compound & space group & case & method & remark & result \\
\hline
Pt2Cu3 & P4/mmm & Fe substituting for Cu (site 2 of 4), 16.7% Fe & PBEsol & - & density of states within about 0.4 eV of the Fermi energy 0.648 states/eV per atom; spin polarization ratio near the Fermi energy -6.63 %; total magnetization of the cell 3.591 μ_B; largest local magnetic moment (spin contribution) 2.987 μ_B \\
Mg3YZn3 & P63/m, #176 & - & PBEsol & - & bulk elastic modulus 53 GPa \\
ScAl2 & Cmmm, #65 & neutral Al(i) defect, supercell of 72 atoms & HSE12s & - & density of states within about 0.4 eV of the Fermi energy 0.331 states/eV per atom \\
TiTaPt2AlCu3 & Pmm2, #25 & - & PBEsol & doubtful: the cell and its end members may not have kept one structure & enthalpy of mixing ΔH_mix from the Pmm2 end members TiTaPt2Al4 and TiTaPt2Cu4 2.125 meV atom⁻¹ \\
In2Al2SeS3 & Cm, #8 & - & HSE06 & doubtful: it includes the strain energy of another functional's geometry & enthalpy of mixing ΔH_mix from the C2/m end members InAlS2 and InAlSe2 5.127 meV atom⁻¹ \\
Ti3CN2 & P4/nmm, #129 & neutral V(Ti) defect (next to 6 N), supercell of 48 atoms & MS-B86bl & - & density of states within about 0.4 eV of the Fermi energy 0.292 states/eV per atom \\
CrOCl & - & 2D sheet & HSE06 & - & computed max. energy gap near E_F 3.401 eV; computed energy of the lowest unoccupied state relative to the highest occupied state 3.401 eV; largest local magnetic moment (spin contribution) 2.911 μ_B \\
Ge6SnSe8 & R-3, #148 & 2D sheet, 2 monolayers & LDA & - & directionally averaged hole effective mass (harmonic mean) 1.108 mₑ \\
Ga7AlP2As6 & R3m, #160 & Si(Ga) defect (site 6 of 7), 1/21 substitution & r²SCAN & doubtful & computed max. energy gap near E_F 0.933 eV \\
Ca2MgIn6 & - & (10-10) surface slab, roughly 11 angstroms thick, using the ordered phase's crystallographic axes, outermost indium atoms replaced by aluminum & r²SCAN & - & workfunction 3.46 eV \\
CsRbLiSb & P21/m, #11 & - & revTPSS & doubtful & directionally averaged hole effective mass (harmonic mean) 2.239 mₑ \\
Y4ScSb5 & I4/m, #87 & (100)-oriented surface, 9.6-Å-thick slab & SevenNet-l3i5 (machine-learned potential) & - & surface energy 0.79 J/m² \\
Nb2VC2 & C2/m, #12 & (001)-oriented surface, 16.5-Å-thick slab & PBEsol & - & density of states within about 0.2 eV of the Fermi energy 0.600 states/eV per atom \\
PdBr3 & C2/m & sheet, 1 layer & r2SCAN+D3(BJ)-ATM & doubtful: the average over energy may be far from the value at the Fermi level itself, and can even change the other way & density of states within about 0.2 eV of the Fermi energy 1.458 states/eV per atom \\
SrMnTeO6 & P312, #149 & (11-20)-oriented surface, 7.6-Å-thick slab & r²SCAN & - & computed bandgap 1.35 eV \\
Al4HfZr2C6 & R3m, #160 & - & optB88-vdW & - & density of states within about 0.4 eV of the Fermi energy 0.146 states/eV per atom \\